First-principles data

dried non-crystalline SiO2 with strained, surface-exposed Si and free OH at an areal density of 1.4 nm⁻², C atom (bonded to H, C and N; one of 2 alike) of intact adsorbed imidazole, at a coverage of 0.69/nm² by PBEsol ΔSCF on r2SCAN+rVV10 geometries (remark: not checked against measurements; one small patch, and a learned potential made the glass; the surface is metastable, as it has a lower form) -> core-level C 1s binding-energy shift (relative to C bonded to H, C and N in gaseous imidazole, 1.37 and 1.37 Å from its heavy neighbours) 1.72 eV